Computed values

RPBE on r2SCAN geometries gives vacancy-mediated platinum diffusion in Re (P6<sub>3</sub>/mmc) (on Re's site, paired with a vacancy of Re) (remark: not checked against measurements) an activation energy for migration in three dimensions of 2.07 eV, a peak energy of the highest impurity–vacancy exchange step, measured from the most strongly bound impurity–vacancy pair of 2.07 eV and a vacancy–solute binding energy, positive for attraction of 0.12 eV. DFT (r2SCAN) gives vacancy-mediated rhodium diffusion in RuSi (Pm-3m) (on Si's site, paired with a vacancy of Si) (remark: not checked against measurements; an upper bound; activation energies built on it missed their lab check) an activation energy for migration in three dimensions of 2.26 eV and a peak energy of the highest impurity–vacancy exchange step, measured from the most strongly bound impurity–vacancy pair of 2.03 eV. DFT (r2SCAN) gives interstitial bromine (Br<sub>i</sub>) diffusion in rutile GeO<sub>2</sub> (P4<sub>2</sub>/mnm) (path: the lowest for long-range travel along one line, charge +1) (remark: not checked against measurements) a migration energy ΔE<sub>m</sub> of 0.75 eV, a migration volume ΔV<sub>m</sub> = ∂E<sub>m</sub>/∂P of -0.4 Å3, a dE_m/dε for in-plane biaxial strain, (001) plane (ε > 0 in tension) of -40 meV/%, a minimum strain derivative of the migration barrier over orientations, uniaxial stress along [100] (tensile strain positive) of -20 meV/% and an upper limit over orientations of the slope of hopping barrier versus tensile strain, uniaxial loading along [100] of -1 meV/%. DFT (r2SCAN) predicts that diffusion of the pair of substitutional Al and a vacancy on Ta sites along the (11-21) twin boundary in WC-type TaN (remark: not checked against measurements) has a ΔE<sub>m</sub> ([1-100]) of 3.12 eV and a ΔE<sub>m</sub> ([11-2-6]) of 3.12 eV. PBEsol on r2SCAN geometries predicts that vacancy-mediated zinc diffusion in AlRh (Pm-3m) (on Al's site, paired with a vacancy of Al) (remark: not checked against measurements; activation energies built on it missed their lab check) has an activation energy for migration in three dimensions of 2.11 eV and a peak energy of the highest impurity–vacancy exchange step, measured from the most strongly bound impurity–vacancy pair of 1.94 eV. DFT (r2SCAN) predicts that diffusion of the interstitial B along the Σ3 (112)[1-10] symmetric tilt grain boundary in CsCl-type NiAl (remark: not checked against measurements) has a ΔE<sub>m</sub> ([1-10]) of 1.50 eV, a ΔE<sub>m</sub> ([11-1]) of 1.81 eV, a minimum migration barrier over directions, relative to the bulk value of 1.25 eV and a migration barrier in the easiest direction minus the bulk's, plus the segregation energy of -0.58 eV. RPBE predicts that interstitial helium (He<sub>i</sub>) diffusion in bcc Nb (path: the lowest for long-range travel) (remark: an unconfirmed saddle) has a migration energy ΔE<sub>m</sub> of 0.08 eV. RPBE on r2SCAN geometries predicts that vacancy-mediated beryllium diffusion in Si<sub>2</sub>Ti (Cmcm) (on Si's site, paired with a vacancy of Si, axes a < c < b) (remark: not checked against measurements; activation energies built on it missed their lab check) has an activation energy for migration within the (010) plane of 1.06 eV, an E<sub>m</sub> (3D), upper bound of 1.67 eV and a peak energy of the highest impurity–vacancy exchange step, measured from the most strongly bound impurity–vacancy pair of 1.06 eV.